CCSD(T)//ωB97X-D3(BJ) gives the Ti(SiH₃)Cl₂ + Cl⁻ channel of DEA to gaseous Ti(SiH₃)Cl₃ (remark: not checked against measurements; some of this molecule's thresholds have a large triples correction) a thermochemical onset at 0 K of 0.92 eV. r2SCAN molecular dynamics gives one impact of a neutral 25 eV H atom on bare monoclinic HfO₂(1̄11) slab (incidence ⊥ surface, O 0.80 Å off the incident axis at depth 1.2 Å, Hf 1.59 Å off it at depth 1.2 Å, slab T = 0 K, depth from the top host atom (+ below, − above)) (remark: one trajectory, not a mean) a potential energy change at 0.1 fs of -0.05 eV, a potential energy change at 1 fs of -0.10 eV, a potential energy change at 1.9 fs of -0.13 eV, a potential energy change at 2.9 fs of 0.07 eV, a potential energy change at 3.8 fs of 1.00 eV and a potential energy change at 4.7 fs of 3.90 eV. HSE06 on r2SCAN geometries predicts that an O atom (bonded to 1 In and 3 Zn; 3.49 Å from the defect) at an O vacancy holding one H (charge -1; as H on metal; the missing O was bonded to 2 In and 2 Zn; nearest metals In at 1.5 Å, In at 2.1 Å, Zn at 2.5 Å, Zn at 2.6 Å and Ga at 3.9 Å) in low-density non-crystalline InGaZnO₄ (mass density 5.24 g/cm³) (remark: such values missed their lab check; a learned potential made the glass; metals trap two of the electrons, and in HSE06 such forms are almost never as stable as charge +1) has an electric quadrupole coupling constant C_Q of the O-17 nucleus of 3.08 MHz. DD-r2SCAN predicts that a cobalt dopant on a silicon site (Co_Si) in 4H-SiC (P6₃mc) (h configuration on the Si sublattice, M(q = 0) = 3 μ_B, M(q = -1) = 4 μ_B, with the q = 0 state metastable) (remark: the spin is unsure) has a mass-weighted lattice relaxation ΔQ between the 0 and -1 charge states of 0.72 amu^½ Å and a maximum ionic displacement between the 0 and -1 charge states of 0.05 Å. harmonic transition-state theory on r2SCAN+rVV10//rev-vdW-DF2 gives Cu* + AlH₃I* → CuH* + AlH₂I* on Al-terminated θ-CuAl₂(001) (remark: the same calculation in rev-vdW-DF2 missed its lab check on barriers; the surface itself rearranges) a log10 of the forward rate constant in s⁻¹ at 200 °C, per site at unit coverages of 8.8, a log10 of the forward rate constant in s⁻¹ at 300 °C, per site at unit coverages of 9.6 and a log10 of the forward rate constant in s⁻¹ at 400 °C, per site at unit coverages of 10.2. LAK on r2SCAN geometries gives a Zn atom (bonded to 4 O at 1.99 to 2.04 Å) in amorphous oxide with a metal composition of In:Ga:Zn = 1:1:2 (non-defective cell, melt-quench realization 3) (remark: such values missed their lab check; a learned potential made the glass) a ⁶⁷Zn quadrupolar coupling constant C_Q of 25.0 MHz. GGA-PBEsol predicts that pseudomorphic Ti on Al(111) (remark: the same calculation in r2SCAN+rVV10 missed its lab check on wetting) has a per-atom energy of deposited monolayer 1 relative to the unstrained bulk metal (negative if the film wets the substrate) of 0.38 eV, a ΔEf (ML 2) per atom vs. unstrained bulk metal of -0.08 eV, a ΔEf (ML 3) per atom vs. unstrained bulk metal of 0.04 eV, a surface energy change Δγ at 1 ML, with the film metal referenced to its bulk of 0.88 J m-2, a −E_ads per atom for the first monolayer, relative to free atoms (positive = bound) of 5.44 eV and a first-monolayer subsurface energy relative to the surface overlayer, per atom (negative if burial is favoured) of -0.86 eV. RPBE ΔSCF on r2SCAN+rVV10 geometries predicts that a surface Ru atom (bonded to 9 Ru, and to O of the adsorbate; 0.1 Å above the adsorbate-free surface's top heavy atom) beside intact adsorbed N2O on clean (0001) surface of ruthenium (θ = 0.99 nm⁻²) (remark: at best metastable, as a reacted form is lower) has a BE(Ru 3d5/2) relative to the Fermi edge with single-line experimental calibration of 279.84 eV and a Ru 3d5/2 BE shift from the substrate signal of -0.15 eV. optB88-vdW//r2SCAN+rVV10 gives the reaction Si-H* + SiMe3(NMe2) → Si-NMe2* + SiHMe3 (SiMe3(NMe2) = (dimethylamino)trimethylsilane) on Si(110), with one H on each top Si atom (1.25 nm² cell) (remark: not checked against measurements) an adsorbed-product state energy with respect to the isolated reactants of -0.28 eV, a reaction energy between isolated reactants and isolated products of 0.16 eV and a by-product desorption energy of 0.44 eV. HSE06 at r2SCAN's lattice predicts that N on Al's site in wurtzite AlN (P63mc) (charge 0, Cs symmetry, atom: the defect's N, with 3 N as neighbours) has a highest local vibrational mode (LVM) frequency with only this atom allowed to move of 706 cm⁻¹. transition-state theory on optB88-vdW//r2SCAN+rVV10 gives methoxo(methyl)bis(methylcyclopentadienyl)hafnium adsorbed on a full inhibitor layer of acetylacetone (enol) (bound by Hacac + NH2* → C5H7O2* + NH3; 3.4 per nm²), less one molecule per cell, on amorphous Si3N4 with 4.3 NH2 and 4.3 NH per nm² (1.16 nm² cell, gas at 10 Pa) (remark: not checked against measurements; one patch of a glass that a learned potential made; the slab has a lower form; with estimated vibrations) a log10 of the equilibrium fractional coverage by the intact molecule at 250 °C, ignoring reactions of -4.2. GGA-PBEsol gives perovskite BaSnO3 ((001) film at +1% biaxial strain, space group Fmmm) (remark: not checked against measurements; its symmetry isn't settled) an energy cost of straining the stress-free cell of 11.8 meV per formula unit and a ½(σ11 + σ22) in the film plane (positive when tensile) of 2.7 GPa. r2SCAN+rVV10 gives tricarbonyl(trimethylenemethane)ruthenium adsorbed on a full inhibitor layer of hexafluoroacetylacetone (enol) (bound by Hhfac → C5HO2F6* + ½ H2; 2.7 per nm²), less one molecule per cell, on bare Cu(111) (1.48 nm² cell) (remark: not checked against measurements; the inhibitors move aside, over an unknown barrier) an adsorption energy of the intact molecule, negative when bound of -1.28 eV. rev-vdW-DF2 gives breakdown of CHCCCH₂CHCO already adsorbed on rhodium (211) into CHCH₂CCCH* and CO* (remark: not checked against measurements) a reaction energy E_rxn, non-interacting separate adsorbates of -0.61 eV. ωB97M-V//r2SCAN+rVV10 with a CCSD(T) cluster correction predicts that the reaction CF3C2H4SH → C3H4F3S* + H* (by S-H scission, opening one of the surface's Si-O bonds) on a-SiO₂ with a surface OH coverage of 4.1 per nm² (1.45 nm² periodic slab model) (remark: not checked against measurements; one patch of a glass that a learned potential made; the slab has a lower form) has an adsorbed-product state energy with respect to the isolated reactants of -0.43 eV. rev-vdW-DF2 predicts that breakdown of HCOOH already adsorbed on iridium (111) into HCO* and OH* has a length of the breaking C-O bond in the transition state of 1.95 Å, a magnitude of the imaginary frequency at the transition state in the rigid-slab approximation of 252 cm⁻¹, a net charge on the adsorbate at the saddle point (Bader partitioning) of -0.56 e and a ΔZPE‡ (forward) of -0.04 eV. ωB97X-D3(BJ) predicts that gaseous Zn(OEt)⁻ (singlet, anion of: ethoxozinc) has a ZPE of 1.845 eV. CCSD(T)//PBE0-D3(BJ) predicts that the gas-phase reaction BH2(OSiMe3) → BH2 + OSiMe3 (remark: not checked against measurements) has a DH_298 (bond dissociation enthalpy) of 638.2 kJ mol⁻¹. harmonic transition-state theory on optB88-vdW//rev-vdW-DF2 predicts that Al(CH₃)₃* dissociation into Al(CH₃)₂* and CH₃* on F-precovered Mo(110) (7.1 F/nm²) (periodic surface cell of 1.12 square nanometres) (remark: the same calculation in rev-vdW-DF2 missed its lab check on clean surfaces' barriers; the layer rearranges into a higher form than its reference, and a lower one may exist; no saddle, as the path falls straight to the products; may be too fast, as any rise to the separated fragments isn't counted) has a log10(kf/s⁻¹) at 200 °C of 12.4, a log10(kf/s⁻¹) at 300 °C of 12.6, a log10(kf/s⁻¹) at 400 °C of 12.7 and a log₁₀ of the reaction probability per gas-surface collision at 300 °C, without blocking by the layer of 0.0. PBE0-D3(BJ) predicts that the gas-phase reaction Al(dmap)3 + H2O → Al(OH)(dmap)2 + Hdmap (dmap: 1-dimethylamino-2-propoxo) (remark: not checked against measurements; the barrier from the reactants' complex may be much higher) has a single-step enthalpy barrier at 298 K from separated reactants of 20.3 kJ mol⁻¹ and a single-step activation entropy from isolated reactants at T = 298 K, p = 1 bar of -175 J/(mol K). r²SCAN predicts that an O atom (bonded to 1 In and 3 Zn; 3.56 Å from the defect) at interstitial H (charge -1; as a hydroxyl; nearest metals Zn at 2.3 Å, In at 2.6 Å, In at 2.7 Å, In at 3.0 Å and In at 3.0 Å) in amorphous oxide with a metal composition of In:Ga:Zn = 2:1:1 (remark: such values missed their lab check; a learned potential made the glass; it may ionize in a larger cell; metals trap two of the electrons, and in HSE06 such forms are almost never as stable as charge +1) has an electric quadrupole coupling constant C_Q of the O-17 nucleus of 3.42 MHz and a ηQ of 0.32. r2SCAN molecular dynamics predicts that one impact of a neutral 8 eV He atom on bare W(100) slab (normal incidence, impact parameters 0.77 Å to top-layer W and 1.23 Å to W at depth 1.5 Å, slab at 0 K, depth measured from the topmost host atom, positive inward) (remark: one trajectory, not a mean) has a projectile depth position (t = 20.1 fs) of -1.07 Å, a projectile depth position (t = 23.9 fs) of -1.30 Å, a projectile depth position (t = 31.1 fs) of -1.88 Å, a projectile depth position (t = 37.9 fs) of -2.52 Å, a projectile depth position (t = 41.3 fs) of -2.84 Å and a projectile depth position (t = 48.1 fs) of -3.50 Å. ωB97X-D3(BJ) gives the gas-phase ligand exchange Nb(CH3O)5 + BH3 → NbH(CH3O)4 + BH2OCH3 a r(Nb–O) of the reacting bond in the first reactant of 1.90 Å, a MBO(Nb–O) for the reacting bond in the first reactant of 0.96, a Hirshfeld partial charge on the Nb atom of the first reactant of 1.00 e, a reacting B-H bond distance in reactant 2 of 1.20 Å, a Mayer bond order of the second reactant's reacting boron–hydrogen bond of 0.98 and a q_Hirshfeld(B) in reactant 2 of 0.18 e. HSE06-D3(BJ)//r2SCAN+rVV10 predicts that the reaction SiH2Cl2(g) → SiH2Cl* + Cl* (dissociative adsorption; the two halves go to facing atoms of two dimer rows) at whichever two nearby dimer atoms give the lowest path (bare Ge and bare Ge) on clean Ge(001)-(2×1) under −3.0% biaxial strain (2.41 nm² simulation cell) (remark: not checked against measurements) has an E_ads before reaction (negative = bound) of -0.65 eV and a reaction energy ΔE, separated reactants → product of -1.29 eV.